Simulation summary

When AgAsAu2S4 in I-42m, #121 is calculated with PBEsol, the formation energy from the elements is 0.04 eV/atom.